With r2SCAN+rVV10, we obtain for beryllium-doped HfO2, antipolar orthorhombic phase (Pbca), 3.12% of cation sites doped, 1.56% of oxygen sites vacant as compensation (+2% biaxial strain relative to the polar phase's (111) plane, lowest-energy orientation for this phase, one Hf31BeO63 SQS cell) an average Bader charge per Be atom of 1.76 e, an average Bader charge per Hf atom of 2.73 e and an average Bader charge per O atom of -1.37 e.